hexagonal GaScCO (space group #186), with the lattice vectors of ScAlCO by SCAN -> calculated E_g (direct) 2.764 eV
HgZn7S4Se4 (space group P3m1) by LDA -> calculated E_g (direct) 0.154 eV
orthorhombic VInO4, (100) biaxial strain, ε = +0.75% by DD-r2SCANH -> calculated E_g (direct) 5.899 eV
tetragonal ordered ZnS0.5Se0.5 (space group #122) by HSE06 -> calculated E_g (direct) 2.747 eV